First-principles data

We ran r2SCAN meta-GGA on rhombohedral In$_4$Li$_3$N$_4$ (R3m, #160) and found that its formation enthalpy is -0.3 eV atom⁻¹. When monoclinic Sn$_4$InZn$_6$BiO$_6$ (Cm, #8) is calculated with r²SCAN+rVV10, the formation enthalpy is -1.0 eV atom⁻¹. When trigonal Al$_3$CsSi$_2$F$_{18}$ (P3m1, #156) is calculated with r2SCAN meta-GGA, the formation enthalpy is -3.6 eV atom⁻¹. We ran r2SCAN meta-GGA on Ni5RuPt4 (Cmmm) and found that its formation enthalpy is -0.1 eV atom⁻¹. When Ti2(SO4)(OH)6 (C2/c) is calculated with r2SCAN meta-GGA, the formation enthalpy is -1.8 eV atom⁻¹. We ran r2SCAN meta-GGA on orthorhombic NiCaAs (Pnma, #62) and found that its formation enthalpy is -0.8 eV atom⁻¹. When cubic Ga$_6$Rh$_7$La$_4$ (Im-3m, #229) is calculated with r2SCAN meta-GGA, the formation enthalpy is -0.8 eV atom⁻¹. When trigonal Cu$_2$KAsS$_4$ (P3$_1$21, #152) is calculated with HSE06 hybrid DFT, the formation enthalpy is -0.5 eV atom⁻¹. We ran HSE06 hybrid DFT on triclinic TaHf$_2$O$_5$N (P-1, #2) and found that its formation enthalpy is -3.1 eV atom⁻¹. We ran r2SCAN meta-GGA on monoclinic Mo$_5$Nb$_7$In$_4$O$_{24}$ (Cm, #8) and found that its formation enthalpy is -2.1 eV atom⁻¹. When monoclinic Sr$_3$BrCl$_5$ (C2/m, #12) is calculated with r²SCAN+rVV10, the formation enthalpy is -2.8 eV atom⁻¹. We ran HSE06+D3 on triclinic Sn$_3$SbI$_5$Cl$_4$ (P-1, #2) and found that its formation enthalpy is -0.7 eV atom⁻¹.